Simulation summary

Nb3CN2 (P-6m2)
functional: DFT-PBE
density of states N(E) averaged over approximately EF ± 0.2 eV: 0.416 states/eV per atom
G_VRH: 182.2 GPa
Young's modulus (Voigt–Reuss–Hill average): 453.5 GPa
elastic tensor component C11: 527.3 GPa
elastic tensor component C12: 195.8 GPa
elastic tensor component C13: 118.5 GPa